Calculated properties

According to r2SCAN, Cl_O in low-density a-InGaZnO4 (5.24 g/cm³) (mean over sites) (remark: a learned potential made the glass; not checked against measurements) has an O-vacancy filling reaction energy vs. ½Cl2 (q_empty = 0, q_filled = +1, EF at CBM, favorable below zero) of -2.54 eV and an O-vacancy filling reaction energy vs. ½Cl2 (q_empty = +2, q_filled = +1, EF at CBM, favorable below zero) of -2.63 eV.
At the r²SCAN+rVV10//rev-vdW-DF2 level, Al(acac)Cl2 adsorbed on Al-terminated θ-CuAl2(001) (acac: acetylacetonate) (remark: the same calculation in rev-vdW-DF2 missed its lab check on binding energies; an adsorbate has partly split) shows an adsorption free energy in the harmonic approximation at 200 °C and 10 Pa of -0.56 eV, an adsorption free energy in the harmonic approximation at 300 °C and 10 Pa of -0.25 eV and an adsorption free energy in the harmonic approximation at 400 °C and 10 Pa of 0.06 eV.
According to RPBE, a single Mo adatom on Ru(0001) with 0.25 ML Ge substituted into the top layer (remark: not checked against measurements; the added element's arrangement is assumed) has a lowest hopping diffusion barrier of 0.567 eV and an energy barrier for the exchange mechanism with a surface atom of 0.908 eV.
According to RPBE on rescaled r²SCAN cells, amorphous Ni60Nb40 (without spin) (remark: not checked against measurements; a learned potential made the glass) has a mass density of 8.51 g/cc.
At the HSE06-D3(BJ)//r²SCAN+rVV10 level, the reaction MoCl4* + H2 → MoHCl3* + HCl on Cu2O(100) with 5.6 bridging OH per nm² (a model of copper's native oxide), carrying the product of O-H* + MoCl5 → O-MoCl4* + HCl (1.43 nm² cell) (remark: not checked against measurements; a lower path may exist; its electronic state is in doubt) shows an activation energy Ea referenced to the adsorbed state of 1.19 eV and a TS energy relative to separated reactants of 1.09 eV.
At the PBEsol level, a nitrogen dopant on a silicon site in C54 titanium disilicide (Fddd) (remark: not checked against measurements) shows a relaxation volume ΔV_rel of -6.0 Å3, a dE_f/dε for biaxial strain in the (001) plane, tension positive of 65 meV/% and a slope of defect formation energy vs. axial tensile strain, uniaxial stress in the [100] direction of 19 meV/%.
At the LC-ωPBE-D3(BJ)/SMD//B3LYP-D4 level, the aqueous-phase hydrolysis of the Si-C linkage by H3O⁺ in the SiF3-CH3 cluster representing a low-κ organosilicate dielectric (4 further explicit waters, etchant at 1 mol/L, associative path) (remark: this method missed its lab check; probably too high, as the hydronium must stay beside the bond) shows a Gibbs free energy barrier at 25 °C (largest rise from the reactants or any preceding minimum) of 168.0 kJ mol⁻¹ and a per-bond log10 TST rate (rate in s⁻¹) for 1 M etchant at T = 25 °C of -16.6.
At the optB88-vdW//r²SCAN+rVV10 level, the reaction [C5H7O2]* + Ru(EtCp)(dmpd) → dmpd* + [C5H7O2]Ru(EtCp) (Ru(EtCp)(dmpd) = (2,4-dimethylpentadienyl)(ethylcyclopentadienyl)ruthenium) at a full inhibitor layer of acetylacetone (enol) (bound by Hacac + NH2* → C5H7O2* + NH3; 3.4 per nm²), less one molecule per cell, on amorphous Si3N4 with 4.3 NH2 and 4.3 NH per 100 Å² of surface (1.16 nm² cell) (remark: not checked against measurements; crowded by its periodic images; from a constrained structure, not a true saddle; its edge-sharing tetrahedra may be unusually reactive; one patch of a glass that a learned potential made; the slab has a lower form) shows an activation energy Ea referenced to the adsorbed state of 7.08 eV.